Computed values

band alignment (HSE06, as a correction to r²SCAN+rVV10) gives GdBN$_2$(01$\bar{1}$2) (R$\bar{3}$c) (remark: about 1.5 eV more on a face of like energy) a HSE06 limiting barrier height for carriers from InP of -1.67 eV and a VBO for holes coming from InP (HSE06, most stable face) of -1.67 eV.